Calculated properties

| Crystal | Symmetry | Functional | Result |
|---|---|---|---|
| La3SbTe2 | P-3m1, no. 164 | r²SCAN+rVV10 | unscreened free-electron (Drude) plasma energy 4.13 eV; lowest principal unscreened plasma frequency 3.93 eV; lowest plasmon energy 10.55 eV; percentage of solar radiation absorbed by an opaque slab 60 %; T_vis of a 10 nm film 58 %; spectral width of the hyperbolic regime 0.00 eV |
| Bi5In5Mg2 | C2/m, no. 12 | r²SCAN+rVV10 | unscreened free-electron (Drude) plasma energy 3.49 eV; lowest principal unscreened plasma frequency 2.57 eV; lowest plasmon energy 12.22 eV; plasmonic FOM (−Re ε/Im ε) at 633 nm 0.41; percentage of solar radiation absorbed by an opaque slab 31 %; T_vis of a 10 nm film 14 % |